First-principles data

[ωB97X-D3(BJ)] gaseous Mo(SiH3NC(CH3)3)((CH3)3CN)(SiH3)Cl2: permanent electric dipole moment (μ) = 5.21 D
[r2SCAN] V_O filled by one H in amorphous In-Si-O, In:Si = 14:1, H bound to a pair of In atoms at distances of 1.74 and 2.36 Å, q = -1, no O closer to H than the one at 2.25 Å (remark: a learned potential made the glass; this method's wavenumbers just missed their lab check): ω_max of H (harmonic) = 1776 1/cm, QTAIM charge of H = -0.41 e
[LAK with a full core hole on r2SCAN geometries] amorphous In-Zn-O with In:Zn = 1:2, O atom (neighbours Zn at 1.86 Å (which has 4 O), Zn at 1.90 Å (4 O), Zn at 1.90 Å (4 O)), undefected host, quenched structure no. 6, broadening width 1 eV, energies corrected to reproduce the experimental peak in ZnO (remark: not checked against measurements; a learned potential made the glass): O K-edge XANES peak height (absolute cross section, peak 1 of 3) = 0.85 Mb, O K-edge XAS intensity at the top of peak 2 of 3 (as a cross section) = 0.74 Mb, σ_abs at the 3rd of 3 O K-edge peaks = 0.53 Mb
[harmonic transition-state theory on r2SCAN+rVV10//rev-vdW-DF2] bond cleavage in N₂O* to yield NO* and N* on Ir(111) with an acetylacetonate adlayer of 3.1 ligands nm⁻², 1.61 nm² cell, acac: acetylacetonate (remark: the same calculation in rev-vdW-DF2 missed its lab check on clean surfaces' barriers; the layer rearranges into a lower form than its reference; the layer has a lower arrangement that the search missed; the barrier may be far too high, as the path may not begin at the reactant's lowest pose; the search may have missed a lower arrangement of the layer): lg(k_rev/s⁻¹) at 300 °C, site-normalised, unit coverages = -1.9
[r2SCAN+rVV10] pristine Mo(110), Si atom (in CH3Si; bonded to C, and to 4 Mo of the surface) of reacted SiMeCl3 (split into CH3Si (on Mo) and 3 × Cl (on Mo)), 0.89 nm⁻² coverage (remark: other products may be lower): d(Si–C) = 1.88 Å, shortest Si–Mo bond length to the surface = 2.42 Å, max. Si-Mo bond length (adsorbate-substrate) = 2.75 Å, height above the topmost non-hydrogen atom of the adsorbate-free surface = 1.8 Å
[PBEsol with a finer k-mesh on r2SCAN+rVV10 geometries] a shorted capacitor of tetragonal (P4mm) PbZr0.5Ti0.5O3 (001) between TiC(001) electrodes, 16 cation planes thick, ending in (Zr,Ti)O2 below and PbO above, ordered alloy, rock-salt TiC strained to fit the film, abrupt single-domain model, at the top electrode (remark: the same calculation in r2SCAN+rVV10 missed its lab check; the electrode is strained by up to 7.7%; carriers spilled into the film in r2SCAN+rVV10, so barriers and fields reflect a pinned band edge, not the interface; includes any change in the interface's bonding): change in electron Schottky barrier height on polarization reversal (P away from minus toward the electrode) = 1.47 eV
[LDA on r2SCAN+rVV10 geometries] orthorhombic (Pca2_1) Hf₀.₅Zr₀.₅O₂(001) ferroelectric capacitor with Mo(110) electrodes at zero bias, 8 cation planes thick, ordered alloy, bcc Mo strained to fit the film, abrupt single-domain model, polarization counted from cubic fluorite, with Mo in place of all the outermost cations and 1 O added for each outermost cation at its top interface (remark: not checked against measurements; sensitive to spin): change in mean electron barrier of both interfaces on polarization reversal (Pup − P_down) = -0.07 eV
[r2SCAN] amorphous In-Zn-O with In:Zn = 1:3, Zn atom (neighbours O at 1.86, 1.93, 2.01 and 2.48 Å; nearest metal Zn at 2.79 Å), melt-quench model no. 7, without defects (remark: not checked against measurements; a learned potential made the glass): Zn 1s XPS binding energy shift (initial-state approximation) referenced to the mean of all Zn sites in the defect-free film = 0.74 eV
[RPBE//r2SCAN+rVV10] hydroxylated m-ZrO₂(1̄11) slab carrying 2.3 terminal OH, 2.3 bridging OH and 2.3 H₂O per square nanometre, reaction O-H* + MoO2Cl2 → O-MoO2Cl* + HCl (first ligand exchange), periodic cell with a 1.33 nm² cross section (remark: r2SCAN+rVV10 missed its lab check on barriers; other bonds change too; the saddle covers only part of the step; the saddle may be that of another motion): Ea as the largest rise from a minimum to a saddle point = 0.54 eV, TS energy relative to isolated reactants = 0.33 eV, reverse-direction barrier height, max rise from a minimum to a saddle = 0.66 eV, overall energy barrier including desorption (largest rise from any state to a subsequent one) = 0.54 eV
[LAK on r2SCAN geometries] amorphous Ga-Zn-O with Ga:Zn = 1:1, Ga atom (bonded to 4 O; 3.11 Å from the defect) at interstitial H (charge +1; as a hydroxyl; nearest metals Ga at 2.4 Å, Zn at 2.6 Å, Ga at 2.7 Å, Zn at 2.9 Å and Ga at 3.1 Å) (remark: such values missed their lab check; a learned potential made the glass): ⁷¹Ga quadrupole coupling constant (C_Q) = 8.8 MHz
[HSE06 on r2SCAN geometries] amorphous Ga-Zn-O with Ga:Zn = 5:1, O atom (bonded to 4 Ga; to 3 Ga without the defect; 2.90 Å from the defect) at an O vacancy with one H 2.9 Å away (charge -1; as H on metal; the missing O was bonded to 3 Ga; the metals nearest to the vacant site are Ga at 1.6 Å, Ga at 1.6 Å, Ga at 2.1 Å, Ga at 3.4 Å and Ga at 3.4 Å) (remark: such values missed their lab check; a learned potential made the glass; metals trap two of the electrons): nuclear quadrupole coupling constant C_Q of ¹⁷O = 3.50 MHz
[r2SCAN+rVV10] NO adsorbed on fluorinated anatase TiO2(101), with 5.2 terminal F and 5.2 bridging F per nm², coverage 0.86 per nm², intact (remark: the gap nearly closes, so it's sensitive to the cell and method): E_def,surf = 0.07 eV, adsorbate preparation energy = 0.05 eV, ΔE_int of the deformed adsorbate and slab = -0.52 eV, nonlocal dispersion contribution to the adsorption energy = -0.10 eV, ΔZPVE upon adsorption = 0.02 eV, highest adsorbate harmonic frequency = 1973 1/cm
[r2SCAN+rVV10] single Ti atom adsorbed on Cu(110) at a biaxial strain of −3%: d_min(adatom–Cu) at the saddle point of the lowest-energy hopping path = 2.39 Å, height h at the TS of the most favorable hop, above the top atom of the clean surface = 1.28 Å, net Bader charge at the saddle point of the lowest-energy hopping path = 1.06 e, size of the adatom's Hirshfeld spin moment at the activated state of the easiest hop = 1.52 Bohr magnetons
[harmonic transition-state theory on RPBE//rev-vdW-DF2] elementary step SiHCl₃* → SiCl₃* + H* on the Si termination of NbSi₂(101̄2) at 9.1 nm⁻² Cl precoverage, simulation cell of 1.53 nm² in the surface plane (remark: the surface itself rearranges; the layer rearranges into a lower form than its reference; an adsorbed state may be short-lived; the layer has a lower arrangement that the search missed; counts from the reactant's rearranged layer; the top may be too high, as its layer is in a higher form than the reactant's; the search may have missed a lower arrangement of the layer; may include a further rebuilding of the surface; may be too fast, as any rise to the separated fragments isn't counted; the reactant is unbound in this method, so this means little): decadic logarithm of the forward rate coefficient in s⁻¹ at 200 °C = -17.1, decadic logarithm of the forward rate coefficient in s⁻¹ at 300 °C = -11.9, decadic logarithm of the forward rate coefficient in s⁻¹ at 400 °C = -8.3
[HSE06 on r2SCAN+rVV10 geometries] polar orthorhombic (Pca21) Hf0.5Zr0.5O2 with Ca on 6.25% of the cation sites and compensating vacancies on 3.12% of the O sites, clamped to the polar phase's (111) plane at 0% biaxial strain, in its own lowest orientation, one quasi-random Hf15Zr15Ca2O62 cell (remark: not checked against measurements): relative energy with respect to the ferroelectric Pca2_1 film = 0.0 meV per formula unit
[LAK on r2SCAN geometries] In-Ga-Zn oxide (amorphous, 1:4:1 metal atomic ratio), Ga atom (bonded to 5 O; 2.83 Å from the defect) at interstitial H (charge -1; as a hydroxyl; nearest metals Zn at 2.4 Å, Ga at 2.4 Å, Ga at 2.4 Å, Ga at 2.5 Å and Ga at 2.7 Å) (remark: such values missed their lab check; a learned potential made the glass; metals trap two of the electrons, and in HSE06 such forms are almost never as stable as charge +1; includes a lasting rearrangement of the glass): ⁷¹Ga quadrupole coupling constant (C_Q) = 12.0 MHz
[r2SCAN] amorphous In-Ga-O with In:Ga = 1:5, O atom (bonded to 3 Ga; 2.82 Å from the defect) at an O vacancy holding one H (charge -1; as H on metal; the missing O was bonded to 3 Ga; nearest metals Ga at 1.9 Å, Ga at 2.1 Å, Ga at 2.2 Å, Ga at 3.2 Å and Ga at 3.3 Å) (remark: not checked against measurements; a learned potential made the glass; metals trap two of the electrons, and in HSE06 such forms are almost never as stable as charge +1; without the cell's charged background, about 0.2 eV higher per unit of positive charge; with the core hole its sign may differ): O 1s XPS binding energy shift (initial-state approximation) referenced to the mean of all O sites in the defect-free film = 0.01 eV, initial-state ΔBE(O 1s) vs. the same atom without the defect = 0.23 eV
[HSE06 on r2SCAN+rVV10 geometries] t-Hf₀.₅Zr₀.₅O₂ (space group P42/nmc) co-doped with 6.25% La and 6.25% Gd on cation sites plus 3.12% compensating V_O per O site, 0 GPa, Hf₁₄Zr₁₄La₂Gd₂O₆₂ quasirandom supercell, single configuration (remark: not checked against measurements; 4f levels left out): calculated band gap Eg (counting any defect levels) = 5.60 eV
[r2SCAN-D4/SMD//B3LYP-D4] Si–N bond cleavage by H₃PO₄ together with H₃O⁺ in the silicon nitride cluster model Si(NHSiH₃)(NH₂)₂-NHSiH₃ in aqueous solution, 3 extra explicit H2O, [preassociated etchant] = 1 M, associative mechanism (remark: this method missed its lab check): G(reactant complex) − G(separated reactants) at 25 °C = -25.6 kJ/mol, G_rel of the 1st TS (forming Si–O bond, 25 °C, zero at separated reactants) = -9.9 kJ/mol, ΔG for forming the first intermediate, an adduct, from the separate reactants at 25 °C = -83.3 kJ/mol, free energy of the hydrogen-transfer transition state TS2 with respect to the isolated reactants at 25 °C = -58.2 kJ/mol, ΔG(separated reactants → adduct Int2) at 25 °C = -68.1 kJ/mol, Gibbs free energy of TS3 (H transfer) relative to the separated reactants at 25 °C = -55.1 kJ/mol
[LAK ΔSCF on r2SCAN geometries] amorphous In-Ga-Zn oxide (In:Ga:Zn = 1:3:2), Ga atom (with a share of the trapped electrons; neighbours O at 1.87, 1.94 and 1.98 Å; nearest metal In at 2.69 Å; 2.42 Å from the defect) at interstitial H (charge -1; as a hydroxyl; nearest metals Ga at 2.4 Å, Ga at 2.7 Å, Ga at 2.7 Å, Zn at 2.7 Å and Zn at 2.7 Å) (remark: not checked against measurements; a learned potential made the glass; metals trap two of the electrons, and in HSE06 such forms are almost never as stable as charge +1; includes a lasting rearrangement of the glass; without the cell's charged background, about 0.2 eV higher per unit of positive charge): ΔEB(Ga 2p) with respect to the pristine-film Ga average = -0.09 eV
[DD-PBE0] an O vacancy in amorphous In-Sn-Zn oxide (In:Sn:Zn = 4:1:1), mean over sites (remark: a learned potential made the glass; leaves out levels buried in the valence band, so may be too shallow; some of its traps are shallow in r2SCAN, and may ionise in a larger cell): filled KS defect level referenced to the conduction-band minimum, charge 0 = -1.38 eV
[optB88-vdW//rev-vdW-DF2] the reaction Si2H6* → 2 SiH3* on Si/Ti-terminated Ti5Si3(0001) (remark: the same calculation in rev-vdW-DF2 missed its lab check; the program warned about an electronic state; it probably has a faster way to split; no saddle, as the path falls straight to the products): top of the proposed energy profile, referenced to the adsorbed reactant = 0.01 eV, peak energy of the proposed reaction pathway with respect to the gaseous reactant = -2.41 eV
[r2SCAN] an O vacancy near the interface of Al2O3 on As-terminated In0.5Ga0.5As(001), 1.8 Å into the amorphous Al2O3 from interface 1, the upper As-terminated (001) face of In0.5Ga0.5As against Al2O3, at a site bonded to 4 Al (remark: one site in one model; the same calculation in HSE06 missed its lab check): U_eff (q = -1) = -0.20 eV
[r2SCAN] amorphous InGaZnO4, Ga atom (bonded to 4 O; to 5 O without the defect; 2.29 Å from the defect) at an O vacancy (charge +2; the missing O was bonded to 2 In and 2 Ga; nearest metals In at 2.2 Å, Ga at 2.3 Å, Ga at 2.4 Å, In at 2.7 Å and Ga at 3.3 Å) (remark: not checked against measurements; a learned potential made the glass; without the cell's charged background, about 0.2 eV higher per unit of positive charge; with the core hole its sign may differ): Ga 1s XPS binding energy shift (initial-state approximation) referenced to the mean of all Ga sites in the defect-free film = 0.34 eV, initial-state ΔBE(Ga 1s) vs. the same atom without the defect = 0.27 eV